crystal & symmetry & system & theory & remark & result \\
\hline
Sr$_{2}$Rh$_{4}$Sn$_{3}$Bi & No. 115 & neutral Sn on the Rh site (site 2 of 3), 30-atom simulation cell & HSEsol & - & density of states within about 0.4 eV of the Fermi level 0.441 states/eV per atom \\
TaCr$_{2}$ & No. 141 & - & LAK & - & density of states within about 0.4 eV of the Fermi level 0.876 states/eV per atom \\
TiNbGaC & No. 187 & neutral Ti on the Nb site, 32-atom simulation cell & PBEsol & - & density of states within about 0.4 eV of the Fermi level 0.329 states/eV per atom \\
Mo2Cr3Fe & R-3m & - & HSE12s & - & density of states within about 0.4 eV of the Fermi level 0.629 states/eV per atom \\
Ni6Au2Cu2In5 & P3m1 & Co substituting for Ni (site 2 of 6), 1 in 18 & PBEsol & - & density of states within about 0.4 eV of the Fermi level 0.623 states/eV per atom; spin polarisation near the Fermi level -7.97 %; net spin moment of the cell 1.081 μB; largest spin moment on one atom 1.087 μB \\
TiMo2VS8 & P3m1 & Ta substituting for Mo (site 1 of 2), 1 in 6 & HSE06+D3(BJ) & - & density of states within about 0.4 eV of the Fermi level 0.133 states/eV per atom; spin polarisation near the Fermi level 6.01 %; net spin moment of the cell 3.002 μB; largest spin moment on one atom 1.110 μB \\
Pt3Ag2 & P-3m1 & Zn substituting for Pt (next to 3 Ag and 9 Pt), 1 in 21 & r2SCAN+rVV10 & - & density of states within about 0.4 eV of the Fermi level 0.672 states/eV per atom \\
Sc$_{4}$PdNi$_{2}$Cu & No. 166 & neutral Pd monovacancy, 32-atom simulation cell & HSE06 & - & density of states within about 0.4 eV of the Fermi level 0.540 states/eV per atom \\
Y5Ge3 & P63/mcm & Ga substituting for Ge, 1 in 12 & HSE06 & - & density of states within about 0.4 eV of the Fermi level 0.406 states/eV per atom \\
K$_{2}$NbRuO$_{6}$ & No. 225 & - & AM05 & - & density of states within about 0.4 eV of the Fermi level 0.491 states/eV per atom \\
WHfTe$_{2}$S$_{2}$ & No. 8 & - & r2SCAN+rVV10 & - & density of states within about 0.4 eV of the Fermi level 0.505 states/eV per atom; shear modulus (Hill average) 22.71 GPa; Young's modulus (Hill average) 57.17 GPa; Poisson's ratio (Hill average) 0.259 \\
half-Heusler TmPtSb & - & - & r²SCAN & - & density of states within about 0.4 eV of the Fermi level 1.644 states/eV per atom; spin polarisation near the Fermi level -84.78 %; largest spin moment on one atom 1.713 μB \\
Ba2Ag4BiAs3 & P-4m2 & - & r²SCAN & doubtful & density of states within about 0.4 eV of the Fermi level 0.271 states/eV per atom \\
SrGa2Al6 & P4/mmm & Si substituting for Al (site 2 of 3), 1 in 24 & WC & - & density of states within about 0.4 eV of the Fermi level 0.440 states/eV per atom \\
HfTiN2 & I41/amd & neutral N vacancy, 32-atom cell & PBEsol & - & density of states within about 0.4 eV of the Fermi level 0.396 states/eV per atom \\
Sr$_{3}$Pt$_{4}$Zn$_{4}$ & No. 217 & - & r²SCAN & - & density of states within about 0.4 eV of the Fermi level 0.354 states/eV per atom \\